First-principles data

With harmonic transition-state theory on RPBE//rev-vdW-DF2, we obtain for the reaction Ru(Me-amd)2(CO)2* + O* → Ru(Me-amd)(CO)2* + CH3NC(CH3)(O)NCH3* on Ru(0001) (Me-amd: N,N'-dimethylacetamidinate) (remark: a ligand is bound by another atom than usual; the saddle is only one stage's, and another may be higher; the barrier may be far too high, as the path may not begin at the reactant's lowest pose; DFT didn't follow the whole path) a common logarithm of the rate constant of the back reaction in s⁻¹ per site, at 300 °C and unit coverages of -0.1.
With harmonic transition-state theory on RPBE//rev-vdW-DF2, we obtain for the reaction CH3CH2OH* → CH2CH2OH* + H* on Mo(110) precovered with 2.3 acac per nm² (1.75 nm² cell, acac: acetylacetonate) (remark: the layer has a lower arrangement that the search missed) a common logarithm of the rate constant of the back reaction in s⁻¹ per site, at 300 °C and unit coverages of 5.3.
Calculations on AlH(CH3)2I* → Al(CH3)2I* + H* on Al/Cu-terminated θ-CuAl2(101) with harmonic transition-state theory on RPBE//rev-vdW-DF2 (remark: an adsorbate has partly split; the barrier may be far too high, as the path may not begin at the reactant's lowest pose; the path may not begin at the reactant's pose; no saddle was found on the path) yield a common logarithm of the rate constant of the back reaction in s⁻¹ per site, at 300 °C and unit coverages of 10.6.
Calculations on the reaction ScCp2Cl* + Si* → ScCp2* + SiCl* on Sc/Si-terminated ScSi(010) (axes c < a < b) with harmonic transition-state theory on r2SCAN+rVV10//rev-vdW-DF2 (remark: the same calculation in rev-vdW-DF2 missed its lab check on barriers; a bond is so stretched that an adsorbate may be little more than its pieces; no saddle, and the path may rise further) yield a common logarithm of the rate constant of the back reaction in s⁻¹ per site, at 300 °C and unit coverages of -0.3.